Computed values

- CrVO4-type FeVO₄, double counting: following, bands: pbesol, kelvin: 600, wavelength: 633: PBEsol+DMFT at 600 K with no U on the anions calculated paramagnetic bandgap Eg in the dynamical mean-field theory optics calculation 2.3 eV, 633 nm optical reflectivity within DMFT 18 %, optical absorption coefficient α at λ = 633 nm (DMFT) 0.0 per μm, DMFT absorption onset (α = 5 μm⁻¹) in the insulating state 2.4 eV, share of incident solar energy absorbed by a 200 nm thin film in DMFT 20 % [experimental value: FeVO4 (P-1): optical gap 2.1 eV]